Calculated properties

DFT (r2SCAN) run on GeSi13 [R3m] finished: lattice constant a = 3.860 Å, lattice constant c = 66.17 Å, density = 2.554 g/cm³, mean distance to the nearest neighbour = 2.359 Å
hybrid DFT (HSE06) run on InAlS2 [C2/c, #15] finished: calculated smallest direct gap = 1.596 eV
hybrid DFT (HSE06) run on Sc2SbP [P6_3/mmc, #194] (remark: without LO-TO splitting) finished: highest zone-center phonon = 306 cm-1
PBEsol+D3(BJ) run on AlSnSe3 [P-31m, #162], in the InSnSe3 lattice finished: calculated band gap = 0.00 eV
hybrid DFT (HSE06) run on MgPdTe [F-43m, #216] finished: formation energy = -0.89 eV/atom
DFT (r2SCAN) run on TiTa2Ir [P4_2/mmc, #131] finished: resistivity at 300 K = 27.8 μΩ cm
DFT (PBEsol) run on CaPdO3 [P6_3mc, #186] finished: static dielectric constant = 17.1
DFT (PBEsol) run on InAl [Cmcm, #63] finished: volume = 21.1 Å³/atom
r²SCAN+D3(BJ)-ATM+SOC run on ScPt2Cd [I-4m2] finished: calculated band gap = 0.00 eV
hybrid DFT (HSE06) run on Rb2AuCl [Cmcm, #63], -1.2% uniaxial strain parallel to [010] finished: calculated band gap = 0.78 eV
r²SCAN+rVV10+SOC run on Tl2Pb2S3 [C2/m, #12] finished: volume = 27.5 Å³/atom
r²SCAN+D3(BJ) run on WMo3SSe7 [P3m1], at 4.5 GPa finished: volume = 18.7 Å³/atom